First-principles data

Ga₆Te₄SeS [Cm, #8], nanosheet, N = 2 layers by rev-vdW-DF2 (remark: doubtful) => ionization energy 5.29 eV
GeSbSe [C2/m, #12], nanosheet, number of layers: 1 by HSEsol => ionization energy 5.04 eV
scheelite-type BaWO4 [I41/a], (001) surface, 12.5 Å film by r2SCAN => ionization energy 7.21 eV
Zr₃S₂Se₄, nanosheet by HISS => ionization energy 6.75 eV
Ge₂S₃Se, nanosheet by r²SCAN+rVV10 => ionization energy 6.14 eV
HgS [Pmn2₁, #31], (100)-oriented surface, 15.3 Å slab by PBEsol => ionization energy 5.45 eV; vs measured: HgS (phase not stated): ionisation energy = 5.9 eV (photoelectric threshold)
InAl₂As₃ [Pmn2₁, #31], (010)-oriented surface, 12.4 Å slab by HISS => ionization energy 5.72 eV
FrNaH₂ [P4/nmm, #129], (100)-oriented surface, 13.5 Å slab by HSE06 => ionization energy 4.19 eV
AgMnO₄ [P2₁/c, #14], (010)-oriented surface, 4.2 Å slab by HSE12s => ionization energy 7.85 eV
In₂Ga₃As₂Sb₃ [Imm2, #44], (100)-oriented surface, 6.5 Å slab by HSE06 => ionization energy 4.87 eV
KAcSeTe [R3m, #160], (112̄0)-oriented surface, 9.3 Å slab by SG4 => ionization energy 4.28 eV
Cd₄HgSe₂Te₃ [R3m, #160], (010)-oriented surface, 9.0 Å slab by r²SCAN+D3(BJ) => ionization energy 5.58 eV